First-principles data

At the r²SCAN level, AgHg2BSe4 (space group I-4, No. 82) shows a r2SCAN λ_ep at a hole doping of 0.1 h⁺/atom of 0.69, a logarithmic average frequency of the Eliashberg function α²F(ω) from r2SCAN with 0.1 doped holes per atom of 7.1 meV, a r2SCAN superconducting transition temperature from anisotropic theory with 0.1 holes per atom of 2.5 K and a r2SCAN-calculated critical temperature for superconductivity at a hole doping level of 0.1 per atom of 2.2 K. According to r²SCAN, the (112) surface of BaPtGaSn2 (space group I4mm) has a γ_surf of 0.7 J m-2. According to r2SCAN+U, with HSE06's ε∞, βI-Li2CoSiO4 has a highest Γ-point phonon frequency including LO–TO splitting of 1013 1/cm. According to r²SCAN, LaMg5Ir2 (space group Immm, No. 71) has a modulus of elasticity in shear of 33 GPa and a Young's modulus of 85 GPa. According to r²SCAN, the (0001) surface of Hf5N4 (space group R-3m, No. 166) has a work function Φ of 4.6 eV. At the HSE level, ZnInAlSe4 (space group I-4, No. 82) shows a theoretical direct gap E_g^dir of 2.47 eV and a theoretical energy gap including spin-orbit interaction of 2.32 eV. At the r2SCAN+U level, VOF (space group Pmn2_1, No. 31) shows a maximum local magnetic moment of 1.54 μB, a magnetization of 0.71 T and a FM stabilisation energy against the most favourable competing order of 22 meV per magnetic atom. According to Boltzmann equation in r2SCAN, RbReO4 (space group I4_1/a, No. 88) has a mean phonon Γ/ω at room temperature (r2SCAN BTE) of 11.32 %. According to r²SCAN, BaMo2O4(AsO4)2 (space group P21/c) has a maximum directional lattice thermal conductivity at room temperature from the Boltzmann transport equation with r2SCAN of 2.67 W/(m·K). At the r2SCAN+D4 level, GeTeSe (space group P21/c) shows a highest directional κ_L at room temperature (r2SCAN+vdW) of 1.1 W/(m·K). According to the Boltzmann equation for a metal (on r2SCAN's electron-phonon coupling, with PBEsol's spin-orbit correction), HfCuSi2 (space group P4/nmm, No. 129) has an electron λ_mfp (300 K, r2SCAN, any SOC correction applied) of 8.1 nm, a r2SCAN electron-phonon resistivity at room temperature, SOC-corrected where applicable of 20.78 μΩ-cm, a r2SCAN resistivity of a square wire of width 8 nm at room temperature, including any spin-orbit correction of 35.0 μΩ-cm, a Drude transport lifetime τ_tr at room temperature of 11.74 fs, a resistivity anisotropy ρ_max/ρ_min (r2SCAN, with any spin-orbit correction) of 1.79 and a phonon-limited resistivity at room temperature along the most conductive direction (r2SCAN, with any spin-orbit correction) of 17.71 μΩ-cm. According to r2SCAN+rVV10, CaMg2P2 (space group P-3m1) has a total magnetic moment per atom of 0.0 Bohr magnetons per atom.